First-principles data

Crystal & Space group & Case & Functional & Remark & Result \\
\hline
m-HfO2 (001) slab in vacuum (P21/c, 6 cation layers) & - & 1×2 in-plane supercell, unpassivated & r2SCAN on r2SCAN+rVV10 geometries & not checked against measurements & surface energy (mean of both faces) 1.69 J/m^2; E − E(bulk monoclinic P21/c) 462.2 meV per cation; magnitude of the vacuum potential step across the slab 0.00 eV \\
m-ZrO2 (010) slab in vacuum (P21/c, 6 cation layers) & - & 2×1 in-plane supercell, unpassivated & one-shot HSE06 on r2SCAN+rVV10 orbitals and geometries & not checked against measurements & surface energy (mean of both faces) 1.29 J/m^2; E − E(bulk monoclinic P21/c) 361.1 meV per cation \\
antipolar Pbca Hf0.5Zr0.5O2 (100) slab in vacuum (6 cation layers) & - & 10.0 x 5.2 x 5.1 Å reference cell for hkl, interleaved Hf and Zr planes, top and bottom surfaces each with 4 H2O adsorbed per 27 Å² cell & HSE06 on r2SCAN+rVV10 geometries & the same calculation in r2SCAN+rVV10 missed its lab check & surface energy (mean of both faces, relative to the crystal and free H2O at 0 K) -0.65 J/m^2; average adsorption energy E_ads per H2O molecule, referenced to the clean slab (negative if favourable) -1.030 eV \\
isolated slab of 5 cation layers cleaved from bulk brookite TiO2 parallel to (210) & - & 9.2 x 5.4 x 5.1 Å reference cell for hkl, uncovered surfaces & r2SCAN on r2SCAN+rVV10 geometries & not checked against measurements & surface energy (mean of both faces) 0.92 J/m^2; magnitude of the vacuum potential step across the slab 0.00 eV \\
titanium trialuminide (Al3Ti) & I4/mmm & (110) surface, outer planes as cut: AlTi/Al2/AlTi/Al2 at depths of 0.0/1.4/2.7/4.1 Å, axes: 3.8 × 3.8 × 8.6 Å & rev-vdW-DF2 & not checked against measurements & surface energy (at mid-range chemical potentials) 2.44 J/m^2; surface energy (Al-poor limit) 2.34 J/m^2; surface energy (Al-rich limit) 2.54 J/m^2 \\
free-standing (01-12)-cut membrane of corundum-structured Ga2O3 (R-3c) comprising 8 cationic layers & - & 5.0 x 5.0 x 13.4 Å reference cell for hkl, uncovered surfaces & r2SCAN on r2SCAN+rVV10 geometries & not checked against measurements & surface energy (mean of both faces) 1.54 J/m^2; energy relative to the bulk β (C2/m) phase 347.0 meV per cation; energy of the crystal that it was cut from relative to the bulk β (C2/m) phase 28.6 meV per cation; magnitude of the vacuum potential step across the slab 0.00 eV \\
tantalum metal (Ta) & Im-3m & (3 3 -2) facet, unreconstructed (110) vicinal & r2SCAN+rVV10 on rescaled PBEsol geometries & not checked against measurements & surface energy 3.15 J/m^2 \\